First-principles data

## Na2ThF6 (space group P-31m), (11-20) face, 8.4 Å thick film
DFT (PBEsol) results
electron affinity: 1.89 eV